Simulation summary

When $\mathrm{Mg_{i}}$ in diamond cubic silicon (Fd-3m) (charge state +2) is calculated with r2SCAN + T-matrix (remark: not checked against measurements), the phonon frequency at the scattering resonance is 7.5 THz.